| crystal | system | theory | remark | ΔE of ligand uptake [eV] |
|---|---|---|---|---|
| a-Al2O3 surface, F surface density 7.2 nm⁻² | reaction Al* + F* + SiI4(g) → AlI* + SiFI3(g) at a top Al atom (originally bonded to 2 O and 2 F), 1.11 nm² cell | RPBE//r2SCAN+rVV10 | not checked against measurements; one patch of a glass that a learned potential made; the surface is metastable, as it has a lower form | -0.02 |
| m-HfO2(-111) fluorinated to 18.3 F per nm² | reaction Hf* + F* + Al(CH3)3(g) → Hf(CH3)* + AlF(CH3)2(g) at a top Hf atom (originally bonded to already come out onto the surface, 6.3 Å from its site, and has 6 F), in a rebuilt form of the surface, 1.31 nm² cell | RPBE//r2SCAN+rVV10 | not checked against measurements; the surface has many rebuilt forms, and lower ones may exist; the surface is metastable, as it has a lower form | 0.26 |
| α-AlF3(01-12) at the pentacoordinated surface site | reaction Al* + F* + CH3SH(g) → Al(SCH3)* + HF(g) at a top Al atom (originally bonded to 5 F), 1.92 nm² cell | RPBE//r2SCAN+rVV10 | not checked against measurements | 1.05 |